At the r2SCAN level, SnSiGe2 (Amm2) shows a theoretical E$_{LUMO}$ − E$_{HOMO}$ of 0.191 eV. According to LDA, a substitutional W impurity at the Cr site in rhombohedral CrGa$_{4}$ (R$\bar{3}$m, rhombohedral) (1 in 5) has a density of states N(E) averaged over approximately E$_{F}$ ± 0.4 eV of 0.248 states/eV per atom.